Simulation summary

crystal & system & method & remark & IR intensity per cell with the field normal to the surface [km/mol] \\
\hline
β-phase Si$_3$N$_4$ (0001) surface with areal densities of 6.0 NH$_2$/nm² and 6.0 NH/nm² & band of the scissor of NH2 bonded to Si (2 modes per cell) at the reacting site before the step N-H* + SiMe3Cl → N-SiMe2Cl* + CH4, 1.5 nm² surface cell & GGA-PBEsol & not checked against measurements & 56 \\
clean Si(001)-(2×1) surface & band of the twist of SiH2 bonded to two Si (mixed with the wag of SiH2 bonded to two Si; one mode per cell) at the reacting site after the step Si2H6(g) → Si2H5* + H* (at the two atoms of one dimer (bare Si and bare Si)), 2.4 nm² surface cell & GGA-PBEsol & not checked against measurements; the product may have lower forms & 0.0 \\